Simulation summary

1. α-quartz SiO2(0001) with 9.7 geminal silanols per nm², etch step (*O)2SiF2 + HCOOH(g) → (*O)SiF2(OCHO) + *OH (HCOOH breaking the Si-O back bond), 1.44 nm² cell: transition-state theory on ωB97M-V//r2SCAN+rVV10 (remark: r2SCAN+rVV10 missed its lab check on barriers) log10(rate/s⁻¹) per free site, from the gas at 1 Torr and 25 °C -20.6, log10(rate/s⁻¹) per free site, from the gas at 1 Torr and 250 °C -12.0, log10(rate/s⁻¹) per free site, from the gas at 1 Torr and 600 °C -7.3, base-10 logarithm of the forward rate constant in s⁻¹ at 25 °C, with the adsorbed state as the initial state -19.0, base-10 logarithm of the forward rate constant in s⁻¹ at 250 °C, with the adsorbed state as the initial state -6.0, base-10 logarithm of the forward rate constant in s⁻¹ at 600 °C, with the adsorbed state as the initial state 0.9
2. Si(110) with a single hydrogen atom chemisorbed on each first-layer silicon atom, etch step (*Si)(*SiH)2SiH + H2O(g) → (*Si)(*SiH)SiH(OH) + *SiH2 (H2O breaking the Si-Si chain bond), 1.25 nm² slab model: transition-state theory on r2SCAN+rVV10 (remark: this method missed its lab check on barriers) log10(r/s⁻¹) for barrier crossing per vacant site from the gas at 1 Torr and 25 °C -25.2, log10(r/s⁻¹) for barrier crossing per vacant site from the gas at 1 Torr and 250 °C -13.3, log10(r/s⁻¹) for barrier crossing per vacant site from the gas at 1 Torr and 600 °C -6.9, log10 of the forward rate constant (s⁻¹) at 25 °C, starting from the adsorbed reactant -19.1